Simulation summary

Ti₄Ga₅Sn [P4/m] by DFT-LDA → mean density of states in a window of roughly ±0.2 eV centred on E_F 0.495 states/eV per atom
SrCu₃Si₂(10-10) surface [P6₃/mmc], 10.4-Å-thick slab by vdW-DF-cx → vacuum work function 3.69 eV
HfMoN(101) surface [P4/nmm], 8.8-Å-thick slab by hybrid DFT (HSE06) → mean density of states in a window of roughly ±0.2 eV centred on E_F 0.439 states/eV per atom
Ni3Sn2Sb2 [Cm], (010) surface, 10.1 Å film by DFT (r2SCAN) → mean nearest-neighbour distance 2.539 angstrom, z_max − z_min of the slab's atomic positions 8.358 angstrom, shortest nearest-neighbor distance 2.485 angstrom
Nb₃W₂Mo₂(10-11) surface [R-3m], 3.8-Å-thick slab by hybrid DFT (HSE06) → calculated VBM–CBM gap 0.00 eV
Nb₂RhCo(110) surface [P4/mmm], 4.0-Å-thick slab by DFT (r2SCAN) → mean density of states in a window of roughly ±0.2 eV centred on E_F 1.413 states/eV per atom
Nb₂Pd(100) surface [I4/mcm], 6.3-Å-thick slab by BEEF-vdW → mean density of states in a window of roughly ±0.2 eV centred on E_F 1.218 states/eV per atom
Zr₆CN₂(10-10) surface [P-31m], 14.7-Å-thick slab by SOGGA (remark: doubtful: it includes the strain energy of another functional's geometry) → surface energy γ 2.15 J m⁻²